First-principles data

Crystal & Space group & Case & Functional & Remark & Result \\
\hline
amorphous InGaZnO4 of low density (4.75 g/cm³) & - & O atom (bonded to 1 In, 1 Ga and 2 Zn at 1.82 to 2.40 Å), defect-free, quenched sample 7 & LAK on r2SCAN geometries & such values missed their lab check; a learned potential made the glass & ¹⁷O quadrupole coupling C_Q (eQV_zz/h) 2.53 MHz \\
HfSiO4 & I41/amd & Fe on Hf's site & DD-RSH-CAM & this charge state isn't settled & d_min(Fe–O), q = 0 1.99 angstrom; off-centre displacement of the Fe atom at charge 0 0.27 angstrom; d_min(Fe–O), q = -1 2.08 angstrom; off-centre displacement of the Fe atom at charge -1 0.01 angstrom; d_min(Fe–O), q = -2 2.15 angstrom; off-centre displacement of the Fe atom at charge -2 0.15 angstrom \\
CuAl2 & I4/mcm & point defect Hf_Al & DFT (r2SCAN) & - & relaxation volume V_rel calculated with a supercell of 192 lattice sites 6.4 Å3; d_min(defect–Cu) 2.77 angstrom; Hf defect-atom offset from the site center, Δr 0.48 angstrom \\
[CrO2(O2)(OH)]- in aqueous media & - & roughly trigonal bipyramidal, singlet, ligand bound by 2 O; ligand, in any protonation state: peroxide & B3LYP-D4/C-PCM with no outer waters & - & O–H bond length for the most positively charged H 0.971 angstrom; zero-point energy 66.8 kJ mol⁻¹; CN_Cr 5 \\
H2SO4-mediated Si–N bond cleavage in the Si(OH)3-NH2 cluster model of SiN_x in water & - & 3 extra explicit H2O, [preassociated etchant] = 1 M, associative mechanism & LC-ωPBE-D3(BJ)/SMD//B3LYP-D4 & this method missed its lab check; in ωB97M-V/SMD it lies below a neighboring minimum, so is no barrier from that side & free energy of TS1 (Si–O formation with H transfer) relative to the isolated reactants at 25 °C -19.4 kJ mol⁻¹ \\
gas-phase dissociative electron attachment e⁻ + GaCl2(SMe) → GaCl2 + SMe⁻ & - & - & PBE0-D3(BJ)//ωB97X-D3(BJ) & not checked against measurements & minimum energy thermochemically required for the reaction at 0 K 1.50 eV \\
Ru(0001) (clean surface) & - & bis(cyclopentadienyl)ruthenium adsorbed on a full inhibitor layer of butanal (bound by butanal → C4H7O* + ½ H2; 3.8 per nm²), 1.57 nm² of surface per supercell & optB88-vdW//r2SCAN+rVV10 & not checked against measurements & molecular ΔE_ads (negative for binding) -0.83 eV \\
monoclinic Ga2O3 & - & point defect As_O, 4-fold Ga-coordinated O site, mean distance 2.01 Å, total magnetic moment 1 μB for q = +4 and 0 μB for q = +3 & hybrid DFT (HSE06) & it has rearranged away from the named sites; one charge is never the lowest (negative U); an unsure charge correction; one vibration describes it poorly; such barriers missed their lab check, and real ones can be far lower & classical electron capture barrier at charge +4 from the configuration coordinate diagram 0.40 eV; Marcus barrier height for electron trapping at the defect with charge +4 0.11 eV \\
methylated amorphous SiO2 with 2.8 × 10¹⁴ Si-CH3/cm² and 1.4 × 10¹⁴ OH/cm² (SiOCH model) & - & Si2H6 adsorbed, 1.45 nm² of surface per supercell & transition-state theory on ωB97M-V//r2SCAN+rVV10 & not checked against measurements; one patch of a glass that a learned potential made; the slab may have a lower form & Arrhenius activation energy for molecular desorption (250 °C) 0.36 eV; log10 of the molecular desorption rate constant in s⁻¹ at 150 °C 10.9; log10 of the molecular desorption rate constant in s⁻¹ at 250 °C 11.7; log10 of the molecular desorption rate constant in s⁻¹ at 350 °C 12.3; log10 of the molecular desorption rate constant in s⁻¹ at 450 °C 12.6 \\
gas-phase dissociative ionization e⁻ + TaCl2(OMe) → TaCl2 + OCH3⁺ (rearranged) + 2 e⁻ & - & - & ωB97M-V//ωB97X-D3(BJ) & not checked against measurements; spin-contaminated; a ground state's spin is unsure & minimum energy thermochemically required for the reaction at 0 K 12.32 eV \\
reaction Pt(cyclo[CCHCHCHCH])* → Pt* + cyclo[CCHCHCHCH]* on Si-terminated PtSi(011) (axes b < a < c) & - & - & harmonic transition-state theory on optB88-vdW//rev-vdW-DF2 & the same calculation in rev-vdW-DF2 missed its lab check on barriers; the saddle has no imaginary mode on a rigid slab & lg(k_fwd/s⁻¹) at 200 °C 5.0; lg(k_fwd/s⁻¹) at 300 °C 6.4; lg(k_fwd/s⁻¹) at 400 °C 7.4; log10 of the backward rate constant in site⁻¹ s⁻¹ at 300 °C and unit coverages 10.1 \\
InP & P63mc & prismatic-plane stacking fault on (11-20), displacement vector 1/2[1-101] & LDA on r2SCAN geometries & not checked against measurements & planar fault energy 407 mJ/m² \\
Si-Si oxidation in the Si(OH)3-SiH3 silicon cluster model by H2O2(aq) & - & 1 further explicit water, etchant at 1 mol/L, multistep oxidation & PBE0-D3(BJ)/SMD//B3LYP-D4 & this method missed its lab check; the change with temperature is unreliable & base-10 logarithm of the per-bond Eyring rate in s⁻¹ at 80 °C and an etchant concentration of 1 mol L⁻¹ -4.5 \\
LuNi2Si2 & I4/mmm & relaxed using the r2SCAN functional & HSE06 + Boltzmann transport with a constant relaxation time & the same calculation in r2SCAN missed its lab check on Hall coefficients for a constant mean free path & ordinary low-field Hall coefficient RH for B ∥ a at 295 K (negative for electrons) 1.08 ×10⁻¹⁰ m³/C; 295 K low-field ordinary Hall coefficient (B along c, electrons negative, holes positive) -1.05 ×10⁻¹⁰ m³/C; orientationally averaged weak-field ordinary Hall coefficient at 295 K 0.370 ×10⁻¹⁰ m³/C \\
an interstitial N2 molecule in amorphous In-Ga-Zn oxide (In:Ga:Zn = 4:2:3) & - & charge 0, as an N2 molecule, with N bonded to no metal, and N bonded to no metal & DFT (r2SCAN) & a learned potential made the glass & N–N bond length 1.098 angstrom; highest harmonic LVM wavenumber of the defect in a rigid host 2346 cm^-1; average Bader charge of those N atoms -0.05 e \\
gaseous RuBr3 & - & - & r2SCAN-D4//PBE0-D3(BJ) & - & energy of the sextet relative to the quartet 22.3 kJ/mol; energy of the doublet relative to the quartet 48.5 kJ/mol \\
Si–N bond cleavage in Si(CH3)(OH)2-NHSiH3 (a cluster model of SiCN) by HF2⁻ in aqueous solution & - & 3 added explicit waters, c(etchant) = 1 mol/L, along the associative path & LC-ωPBE-D3(BJ)/SMD//B3LYP-D4 & this method missed its lab check; the change with temperature is unreliable; ωB97M-V's Si-N barriers are far below those from measured etch rates & base-10 logarithm of the per-bond Eyring rate in s⁻¹ at 80 °C and an etchant concentration of 1 mol L⁻¹ 1.5 \\
gas-phase reaction Ir(acac)(cod) + H2 → IrH(cod) + Hacac & - & acac: acetylacetonato, cod: 1,5-cyclooctadiene & CCSD(T)//ωB97M-V & not checked against measurements; the saddle lies below the separated products; oxidative addition wasn't searched & one-step enthalpic barrier at 298 K, measured from the isolated reactants 122.3 kJ mol⁻¹ \\
F_O in amorphous In-Zn oxide (In:Zn = 1:5) & - & charge -1, as a fluoride ion, with two electrons trapped near it, with F bonded to Zn at 2.01 Å, Zn at 2.10 Å, In at 2.35 Å & DFT (r2SCAN) & a learned potential made the glass; in a larger cell the conduction band may take its electrons & highest harmonic LVM wavenumber of the defect in a rigid host 334 cm^-1; Bader partial charge on that fluorine -0.82 e \\
gaseous GeEtCl & - & name: chloro(ethyl)germanium & r2SCAN-D4//ωB97X-D3(BJ) & not checked against measurements & first vertical ionization energy 8.62 eV; adiabatic ionisation potential (AIP) 8.27 eV; vertical electron affinity EA_v 0.98 eV; adiabatic electron affinity (EA_a) 1.19 eV; anion vertical electron detachment energy (VEDE) 1.33 eV \\
Mg-doped InP (F-43m, 7.3×10²⁰ cm⁻³, 3.7% of In sites substituted) & - & neutral dopants in a periodic supercell, lattice constants fixed at the undoped r2SCAN+rVV10 values, without SOC & DFT (r2SCAN) & not checked against measurements & valence band maximum minus Fermi energy for the pristine crystal with an equal number of holes in the rigid-band picture 0.196 eV; electronic density of states at EF from the undoped band structure, held rigid with the same number of valence band holes 5.7e+21 per eV per cm³ \\
SiO2 on Si0.75Ge0.25(110) strained to the silicon lattice & - & Si dangling bond (backed by three Si, a centre of the Pb family) near the interface, 0.9 Å into the Si0.75Ge0.25 from interface 1, total charge +1, reaction: Si-H + H in a bond of the channel → bare Si + H2 & HISS + transition-state theory with a kT/h prefactor & one path at one site in one model; the same calculation in HSE06 missed its lab check & log10 of the ZPE-corrected forward rate constant in s⁻¹ at 125 °C 0.0; log10 of the ZPE-corrected forward rate constant in s⁻¹ at 400 °C 5.5; log10(k_reverse [s⁻¹]) at 125 °C, incl. ZPE 5.3; log10(k_reverse [s⁻¹]) at 400 °C, incl. ZPE 8.6 \\
4H-SiC & - & O_i-N_i, 4H polytype, charge +2, spin 1/2, about Cs symmetry, nucleus: N with 2 C at 1.39 to 1.43 Å and 1 Si at 1.68 Å, part of the defect and with the most spin & DD-PBE0 on HSE06 geometries & - & a_iso(¹⁴N) 14.5 MHz; ¹⁴N anisotropic hyperfine constant b (A∥ = a + 2b) 19.1 MHz; CQ(¹⁴N) 2.73 MHz; net spin within the atom's Voronoi cell 0.322 electrons \\
a-Al2O3 functionalized with OH at 7.2 groups/nm² & - & F atom (in C2F3O2; bonded to C; one of 3 alike) of reacted CF3COOH (split into C2F3O2 (on Al) and H (on O)), 0.90 nm⁻² coverage & r2SCAN on r2SCAN+rVV10 geometries & one small patch, and a learned potential made the glass; the surface is metastable, as it has a lower form; other products may be lower & ground-state partial charge on F from Bader analysis -0.66 e; net Bader charge of the core-ionized fluorine atom, core-hole charge included 0.08 e; gain in QTAIM electron population of the adsorbate due to the core hole (exaggerates the charge transfer) 0.06 \\
polar Pca2₁ phase of ZrO2 with 6.25 cat.% Er and compensating vacancies on 1.56% of O sites & - & (111) layer strained biaxially by -2%, random alloy modelled by a single Zr30Er2O63 SQS, no domain walls, long axis as 1 and polarization direction as 3, fluorite taken as the nonpolar reference & DFT-PBEsol & not checked against measurements & piezoelectric tensor element e33 -1.88 C/m2; piezoelectric tensor element e31 -0.68 C/m2; piezoelectric tensor element e32 -1.84 C/m2; piezoelectric tensor element e15 -0.07 C/m2; piezoelectric tensor element e24 0.83 C/m2 \\
reaction Ni(C2H4)(CO)(g) → Ni(C2H4)(g) + CO(g) & - & - & CCSD(T)//ωB97X-D3(BJ) & not checked against measurements; some of this molecule's thresholds have a large triples correction & D_0 2.07 eV \\
Sc-doped Σ9 (221)[1-10] symmetric tilt grain boundary in fcc Cu & - & substitutional (Cu replaced), solute loading 2.61 atoms per nm² & PBEsol + Landauer transport & the same calculation in r2SCAN missed its lab check on pure metals' clean boundaries; the solute changed the boundary's structure; may not be converged & impurity-induced excess boundary resistance (resistance × area) 0.124 fΩ m²; AR 0.370 fΩ m²; average electron reflection coefficient 29.7 %; ballistic Landauer conductance per unit area 0.8018 ×10¹⁵ S/m² \\
Zr impurity at the Σ9 (114)[1-10] symmetric tilt grain boundary in body-centered cubic Mo & - & solute coverage of one atom per 0.84 nm² & DFT (r2SCAN) & this method missed its lab check & min E_seg vs. substitutional solute in bulk Mo (E_seg < 0: segregation favored) -1.52 eV \\
single Hf atom on freestanding 1T-PtSe2 monolayer with two Se vacancies at nearest sites on opposite faces & - & - & HSE06+rVV10 on r2SCAN+rVV10 geometries & not checked against measurements; a trap on the path costs more to leave & through-sheet diffusion barrier from where the atom lands 1.13 eV \\
Hf0.5Zr0.5O2:Ti (Pca2₁, Ti on 6.25% of cation sites) & - & (111) film, 0% biaxial strain, Hf15Zr15Ti2O64 SQS cell, homogeneous polarization switching via the tetragonal phase & DFT-PBEsol & the same calculation in r2SCAN+rVV10 missed its lab check; real films switch at far lower fields & forward-switching intrinsic Ec, from the steepest gradient of the energy–polarization path 12.6 MV/cm; Ec (intrinsic, max. path slope, backward) 13.8 MV/cm \\
Ga dangling bond back-bonded to three N atoms near the interface of SiO2 on the polar faces of Al0.25Ga0.75N & - & 0.6 Å into the Al0.25Ga0.75N from interface 1, the metal face, (0001), of Al0.25Ga0.75N against SiO2, total charge 0, reaction: Ga• + H2 → Ga-H + H & RPBE + transition-state theory with a kT/h prefactor & one path at one site in one model; the H2 is bound to the site; the released atom ends up bonded, not free; not checked against measurements & log10 of the ZPE-corrected forward rate constant in s⁻¹ at 125 °C -1.4; log10 of the ZPE-corrected forward rate constant in s⁻¹ at 400 °C 4.7; log10(k_reverse [s⁻¹]) at 125 °C, incl. ZPE 2.2; log10(k_reverse [s⁻¹]) at 400 °C, incl. ZPE 6.8 \\
gaseous La(hmds)3 & - & hmds: bis(trimethylsilyl)amido & PBE0-D3(BJ) & - & molecular dipole moment 0.01 D; orbital energy of the HOMO -6.52 eV; theoretical energy difference between the LUMO and the HOMO 6.01 eV; ZPE 1794.6 kJ mol⁻¹; S°_298 1150 J/(mol K); calculated harmonic wavenumber of the strongest IR absorption band 1055 cm^-1 \\